With rev-vdW-DF2//r2SCAN+rVV10, we obtain for Hf(OEt)4 adsorbed on amorphous Al2O3 with 7.2 OH per nm² (coverage 0.45 per nm², intact) (remark: not checked against measurements; one small patch, and a learned potential made the glass; counts from the monomer, though the vapour can be largely dimers; the surface is metastable, as it has a lower form; a bond of the surface opens) an adsorption energy (negative if bound) of -2.36 eV.
With optB88-vdW//rev-vdW-DF2, we obtain for H2* on Rh(111) at an EtCp precoverage of 2.5 nm⁻² (1.57 nm² cell) (remark: the same calculation in rev-vdW-DF2 missed its lab check on clean surfaces; an adsorbed state may be short-lived; it may split as it lands) an adsorption energy (negative if bound) of -0.07 eV.
Calculations on NH adsorbate on non-crystalline HfO2 with an areal density of 6.7 OH groups per nm² (coverage 0.84 per nm², intact) with HSE06-D3//r2SCAN+rVV10 (remark: not checked against measurements; one small patch, and a learned potential made the glass; a bond of the surface opens) yield an adsorption energy (negative if bound) of -2.21 eV.
Calculations on SiMe3(NEt2) adsorbed on Si0.5Ge0.5(100)-(2×1), with one H on each dimer atom (coverage 0.82 per nm², intact) with rev-vdW-DF2//r2SCAN+rVV10 (remark: not checked against measurements; one random arrangement of the alloy) yield an adsorption energy (negative if bound) of -0.55 eV.
With optB88-vdW//rev-vdW-DF2, we obtain for surface-bound SiH2F2 on silicon-terminated tetragonal WSi2(112) (remark: the same calculation in rev-vdW-DF2 missed its lab check) an adsorption energy (negative if bound) of -0.30 eV and a formation energy (against HF(g), SiH4(g) and H2(g)) of -2.89 eV.
With r2SCAN+rVV10, we obtain for HNMe2 adsorbed on bare MgO(100) (coverage 0.71 per nm², intact) an adsorption energy (negative if bound) of -0.85 eV.
With RPBE-D3//r2SCAN+rVV10, we obtain for ZrCl4 on an a-SiO2 slab with a surface density of 4.1 F per nm² (coverage 0.69 per nm², intact) (remark: not checked against measurements; one small patch, and a learned potential made the glass; the surface is metastable, as it has a lower form) an adsorption energy (negative if bound) of -0.45 eV.
Calculations on NO adsorbed on the clean Ru(0001) surface (coverage 0.99 per nm², intact) with r2SCAN+rVV10 (remark: this method missed its lab check) yield an adsorption energy (negative if bound) of -2.87 eV.
Calculations on Fe(acac)3 adsorbed on bare Cu(111) (coverage 0.67 per nm², intact) with vdW-DF2 (remark: the same calculation in r2SCAN+rVV10 missed its lab check; partly dissociated, with a bond stretched by over 18%) yield an adsorption energy (negative if bound) of -1.20 eV.
With RPBE//rev-vdW-DF2, we obtain for NH3 adsorbed on (CH3)3CN-precovered Mo(110) with 2.9 (CH3)3CN per nm² (1.75 nm² cell) (remark: the same calculation in rev-vdW-DF2 missed its lab check on clean surfaces) an adsorption energy (negative if bound) of -0.12 eV.
With ωB97M-V//r2SCAN+rVV10, we obtain for Cl-adsorbed freestanding monolayer WSe2 (coverage 0.66 per nm²) (remark: not checked against measurements) an adsorption energy (negative if bound) of -0.60 eV and an adsorption energy (against half a free Cl2 molecule) of 0.65 eV.
Calculations on NH2 adsorbed on β-Si3N4(0001) with 6.0 F and 6.0 NH per nm² (coverage 0.67 per nm², intact) with ωB97M-V//r2SCAN+rVV10 (remark: not checked against measurements) yield an adsorption energy (negative if bound) of -0.36 eV.
With r2SCAN+rVV10//rev-vdW-DF2, we obtain for WF3 adsorbed on the W(110) surface (remark: the same calculation in rev-vdW-DF2 missed its lab check) an adsorption energy (negative if bound) of -5.61 eV and a formation energy (against W(s), HF(g) and H2(g)) of -3.50 eV.
With optB88-vdW//rev-vdW-DF2, we obtain for Al(C2H5)2Cl* on Al-terminated θ-CuAl2(001) (remark: the same calculation in rev-vdW-DF2 missed its lab check) an adsorption energy (negative if bound) of -1.58 eV and a formation energy (against Al(s), CH4(g), HCl(g) and H2(g)) of -0.08 eV.
Calculations on Hf(OMe)4 adsorbed on hydroxylated monoclinic ZrO2(-111), with 4.5 bridging OH per nm² (coverage 0.75 per nm², intact) with rev-vdW-DF2//r2SCAN+rVV10 (remark: not checked against measurements; counts from the monomer, though the vapour can be largely dimers; a bond of the surface opens) yield an adsorption energy (negative if bound) of -3.57 eV.
Calculations on BCl3 adsorbed on bare bixbyite In2O3(111) (coverage 0.56 per nm², intact) with ωB97M-V//r2SCAN+rVV10 (remark: not checked against measurements; at best metastable, as a reacted form is lower in r2SCAN+rVV10) yield an adsorption energy (negative if bound) of -2.67 eV.